Compound; Symmetry; Method; Mass per unit volume [g/cc]; Signed distance to the hull of all other phases (positive above) [meV/atom]; Atomization energy per atom [eV atom⁻¹]; Density of states at the Fermi energy [per eV per atom]
TaW2Al8; No. 12; DFT-r2SCAN; 7.61; 28; 5.02; 0.42